First-principles data

At the GGA-PBEsol level, YSc₃AlN₅ (space group Imm2, no. 44) (remark: doubtful: the cell and its end members may not have kept one structure) shows an energy of mixing from YSc4N5 and YAl4N5 in the Immm structure of 57.76 meV/atom.